Calculated properties

According to DFT-r2SCAN, YCr6S8 (R-3) has a DOS at E<sub>F</sub> of 0.17 per eV per atom.